Q: What does r2SCAN+rVV10 give for a film of cubic InP(100) on cubic CaSe(100)?
A: The work of separation is 0.88 J/m², the shortest distance across is 2.94 Å and the interface dipole is 1.04 eV.

Task: estimate the r²SCAN result for the interface between crystalline AuTa and amorphous HfO2, with 2 O/nm² at the interface (remark: a learned potential made the glass; this method failed its lab check).
Answer: effective work function 4.277 eV